Calculated properties

With r2SCAN+rVV10, we obtain for wurtzite ZnO(10-10) (initially clean) at a coverage of 0.7 HBr/nm² (in-plane supercell area: 1.34 nm2) (remark: from a provisional projection) an ICOHP_avg,before of retained O–Zn back bonds for surface O that ends up bonded to 1 added H of -2.56 eV and an avg. ICOHP (O–Zn back bonds, intact), after modification, surface O bound to 1 added H of -1.60 eV.